Crystal, System, Theory, Remark, Harmonic wavenumber [cm-1]
(101)-oriented alpha-cristobalite SiO2 with 4.9 Q3 Si-OH surface sites per nm², "band of the O-H stretch of OH bonded to Si (one mode per cell) at the reacting site before the step O-SiMe3* + InMe3 → O-InMe2* + SiMe4 (earlier: SiMe3(NMe2) binds at O-H and loses NMe2 as HNMe2), supercell cross-section 1.6 nm²", PBEsol, such values missed their lab check in r2SCAN+rVV10, 3651